First-principles data

1. NiTe2(0001) contact on SnO2(100): r2SCAN+rVV10 with HSE06 band edges (remark: this method failed a lab check: a barrier's change between two metals on one substrate) electron barrier -0.345 eV, hole barrier 3.20 eV
2. Ag(100) contact on MgSb2O6(100): r2SCAN+rVV10 with HSE06 band edges (remark: this method failed a lab check: a barrier's change between two metals on one substrate) electron barrier 0.258 eV, hole barrier 3.01 eV
3. P63/mmc Ta2GaC(0001) on Pnnm InS(101): r2SCAN+rVV10 with HSE06 band edges (remark: this method failed a lab check: a barrier's change between two metals on one substrate) electron barrier 0.590 eV, hole barrier 1.30 eV
4. PtSn(10-10) contact on AlN(11-20): r2SCAN+rVV10 with HSE06 band edges (remark: this method failed a lab check: a barrier's change between two metals on one substrate) electron barrier 2.98 eV, hole barrier 2.67 eV
5. TiN(001)/Ta2O5(100) (B-type pentoxide type): r2SCAN+rVV10 with HSE06 band edges electron barrier 0.433 eV
6. MoSi2(001) contact on Al4SiC4(10-10): r2SCAN+rVV10 with HSE06 band edges (remark: this method failed a lab check: a barrier's change between two metals on one substrate) electron barrier 0.885 eV, hole barrier 1.05 eV
7. Pnnm NiSb2(110) on Fm-3m K2Te(110): r2SCAN+rVV10 with HSE06 band edges (remark: this method failed a lab check: a barrier's change between two metals on one substrate) electron barrier 1.11 eV, hole barrier 1.67 eV
8. Re on BAs(001): r2SCAN with HSE06 band edges (remark: this method failed a lab check: a barrier's change between two contacts on one III–V crystal; this method failed a lab check: a barrier's change between two nitrides or other such compounds on Si or Ge) electron barrier 1.20 eV, hole barrier 0.559 eV
9. Ru(10-11) contact on ScAl3N4(010) [wurtzite (11-20)]: r2SCAN+rVV10 with HSE06 band edges (remark: this method failed a lab check: a barrier's change between two metals on one substrate) electron barrier 2.47 eV, hole barrier 2.57 eV
10. Er/BeTe(110) contact: r2SCAN with HSE06 band edges (remark: this method failed a lab check: a barrier's change between two contacts on one III–V crystal; this method failed a lab check: a barrier's change between two nitrides or other such compounds on Si or Ge; 4f levels left out) electron barrier 0.814 eV, hole barrier 1.59 eV
11. interface between Sr2Ta2O7 and 4H-SiC: r2SCAN with hybrid band edges (remark: a learned potential made the glass; this method failed a lab check: barrier for electrons) electron barrier 0.415 eV
12. V3B4(001) contact on BaSnO3(110), fit 3: r2SCAN+rVV10 with HSE06 band edges (remark: this method failed a lab check: a barrier's change between two metals on one substrate) electron barrier -0.753 eV, hole barrier 3.34 eV
13. Ru/BAs(110) contact: r2SCAN with HSE06 band edges (remark: this method failed a lab check: a barrier's change between two contacts on one III–V crystal; this method failed a lab check: a barrier's change between two nitrides or other such compounds on Si or Ge) electron barrier 1.26 eV, hole barrier 0.497 eV
14. Cu(100) contact on SrO(100): r2SCAN+rVV10 with HSE06 band edges (remark: this method failed a lab check: a barrier's change between two metals on one substrate) electron barrier 1.62 eV, hole barrier 3.15 eV
15. Co2MnSi(110) contact on ZnAl2O4(110): r2SCAN+rVV10 with HSE06 band edges (remark: this method failed a lab check: a barrier's change between two metals on one substrate) electron barrier 2.15 eV, hole barrier 3.89 eV
16. W2C(101) contact on Li3P(0001): r2SCAN+rVV10 with HSE06 band edges (remark: this method failed a lab check: a barrier's change between two metals on one substrate) electron barrier -0.114 eV, hole barrier 1.40 eV
17. In(101) contact on AlInN2(100) [wurtzite (11-20)], fit 3: r2SCAN+rVV10 with HSE06 band edges (remark: this method failed a lab check: a barrier's change between two metals on one substrate) electron barrier 0.679 eV, hole barrier 1.84 eV
18. Fm-3m VN(100) on Fm-3m SrO(100): r2SCAN+rVV10 with HSE06 band edges (remark: this method failed a lab check: a barrier's change between two metals on one substrate) electron barrier 1.93 eV, hole barrier 2.84 eV
19. HfN(100) contact on cubic HfO2(111): r2SCAN+rVV10 with HSE06 band edges (remark: this method failed a lab check: a barrier's change between two metals on one substrate) electron barrier 0.332 eV, hole barrier 5.10 eV
20. YB12(111) contact on Mg2Ge(111): r2SCAN+rVV10 with HSE06 band edges (remark: this method failed a lab check: a barrier's change between two metals on one substrate) electron barrier 0.385 eV, hole barrier 0.0359 eV
21. Ir2Si/Si(110) contact: r2SCAN with HSE06 band edges electron barrier 0.679 eV, hole barrier 0.440 eV
22. FeCo(110) contact on ZnAl2O4(110): r2SCAN+rVV10 with HSE06 band edges (remark: this method failed a lab check: a barrier's change between two metals on one substrate) electron barrier 2.43 eV, hole barrier 3.61 eV
23. Cmcm YGe(010) on P-3m1 MgCl2(0001), fit 2: r2SCAN+rVV10 with HSE06 band edges (remark: this method failed a lab check: a barrier's change between two metals on one substrate) electron barrier 0.0242 eV, hole barrier 6.98 eV
24. Y2C3(100) contact on SrO(100): r2SCAN+rVV10 with HSE06 band edges (remark: this method failed a lab check: a barrier's change between two metals on one substrate) electron barrier 0.788 eV, hole barrier 3.99 eV
25. MoC(10-10) contact on BaSnO3(110), fit 2: r2SCAN+rVV10 with HSE06 band edges (remark: this method failed a lab check: a barrier's change between two metals on one substrate) electron barrier -0.199 eV, hole barrier 2.78 eV
26. Pt(001)/LaPO4(010) (monazite type): r2SCAN+rVV10 with HSE06 band edges electron barrier 4.51 eV
27. TiN(100) contact on YBO3(100): r2SCAN+rVV10 with HSE06 band edges (remark: this method failed a lab check: a barrier's change between two metals on one substrate) electron barrier 2.86 eV, hole barrier 4.26 eV
28. IrO2(100) contact on CaI2(0001): r2SCAN+rVV10 with HSE06 band edges (remark: this method failed a lab check: a barrier's change between two metals on one substrate) electron barrier 3.26 eV, hole barrier 1.02 eV
29. Ag(001) on La-ended La2SiO5(010) (X1 oxyorthosilicate structure): r2SCAN+rVV10 with HSE06 band edges electron barrier 2.76 eV
30. HfB2(0001) contact on hexagonal GaN(0001)A, fit 3: r2SCAN+rVV10 with HSE06 band edges (remark: this method failed a lab check: a barrier's change between two metals on one substrate) electron barrier 1.33 eV, hole barrier 1.87 eV
31. monoclinic MoTe2(001) contact on ZnSnF6(01-12): r2SCAN+rVV10 with HSE06 band edges (remark: this method failed a lab check: a barrier's change between two metals on one substrate) electron barrier 0.182 eV, hole barrier 6.14 eV
32. PrMg(100) contact on BaO(100): r2SCAN+rVV10 with HSE06 band edges (remark: this method failed a lab check: a barrier's change between two metals on one substrate; 4f levels left out) electron barrier 0.0246 eV, hole barrier 3.20 eV